DFT results

BaMg5Ga3 (Cmcm) by DFT (r2SCAN) -> nearest neighbours (Mg–Ga) 2.73 Å, nearest neighbours (Ba–Ga) 3.59 Å
C$_{14}$H$_{8}$N$_{6}$Ni$_{2}$ (C2/c) by r2SCAN+rVV10 -> nearest neighbours (C–H) 1.08 Å, nearest neighbours (C–N) 1.16 Å, nearest neighbours (Ni–C) 1.83 Å, nearest neighbours (Ni–N) 2.04 Å
AgBa$_{2}$Ge$_{2}$Si (Fmmm) by DFT (r2SCAN) -> nearest neighbours (Ge–Si) 2.44 Å, nearest neighbours (Ag–Si) 2.54 Å, nearest neighbours (Ba–Si) 3.47 Å, nearest neighbours (Ba–Ag) 3.52 Å
Nb$_{5}$O$_{14}$Rb$_{3}$ (P31m) by DFT (r2SCAN) -> nearest neighbours (Nb–O) 1.80 Å, nearest neighbours (Rb–O) 2.84 Å
P$_{5}$Sr (Pnma) by DFT (r2SCAN) -> nearest neighbours (P–P) 2.19 Å, nearest neighbours (Sr–P) 3.13 Å
C$_{26}$H$_{32}$N$_{2}$O$_{2}$ (P1) by r2SCAN+rVV10 -> nearest neighbours (C–H) 1.08 Å, nearest neighbours (C–N) 1.33 Å, nearest neighbours (C–O) 1.35 Å, nearest neighbours (C–C) 1.38 Å
Cr$_{5}$P$_{3}$Ti (P2$_{1}$/m) by DFT (r2SCAN) -> nearest neighbours (Cr–P) 2.25 Å, nearest neighbours (Ti–P) 2.69 Å
In$_{3}$Na$_{3}$O$_{8}$Pb (R$\bar{3}$m) by DFT (r2SCAN) -> nearest neighbours (Pb–O) 2.18 Å, nearest neighbours (In–O) 2.21 Å, nearest neighbours (Na–O) 2.47 Å
CoF$_{9}$Rb$_{3}$Zn$_{2}$ (P$\bar{3}$m1) by r2SCAN+U -> nearest neighbours (Zn–F) 2.05 Å, nearest neighbours (Co–F) 2.06 Å, nearest neighbours (Rb–F) 2.90 Å
Bi$_{4}$Cu$_{2}$LaO$_{12}$Sr$_{3}$ (P1) by r2SCAN+U+rVV10 -> nearest neighbours (Cu–O) 1.89 Å, nearest neighbours (Bi–O) 2.06 Å, nearest neighbours (La–O) 2.44 Å, nearest neighbours (Sr–O) 2.55 Å
IrNb$_{6}$Sb (Pm$\bar{3}$) by DFT (r2SCAN) -> nearest neighbours (Nb–Nb) 2.55 Å, nearest neighbours (Nb–Ir) 2.90 Å, nearest neighbours (Nb–Sb) 2.93 Å
AgPd$_{14}$Zr (P4/mmm) by DFT (r2SCAN) -> nearest neighbours (Pd–Pd) 2.77 Å, nearest neighbours (Zr–Pd) 2.78 Å, nearest neighbours (Pd–Ag) 2.79 Å
C$_{14}$H$_{17}$BrCl$_{2}$N$_{2}$S (P$\bar{1}$) by r2SCAN+rVV10 -> nearest neighbours (H–N) 1.02 Å, nearest neighbours (C–H) 1.08 Å, nearest neighbours (C–N) 1.33 Å, nearest neighbours (C–C) 1.36 Å, nearest neighbours (C–S) 1.71 Å, nearest neighbours (C–Cl) 1.73 Å
RaCuCmO$_{2}$(BO$_{3}$) (P4bm) by r2SCAN+U -> nearest neighbours (B–O) 1.38 Å, nearest neighbours (Cu–O) 1.94 Å, nearest neighbours (Cm–O) 2.47 Å, nearest neighbours (Ra–O) 2.82 Å
Ca2PtZn (Amm2) by DFT (r2SCAN) -> nearest neighbours (Pt–Zn) 2.53 Å, nearest neighbours (Ca–Zn) 3.03 Å, nearest neighbours (Ca–Pt) 3.06 Å
Sr2YBiO6 (C2/m) by DFT (r2SCAN) -> nearest neighbours (Bi–O) 2.10 Å, nearest neighbours (Y–O) 2.22 Å, nearest neighbours (Sr–O) 2.51 Å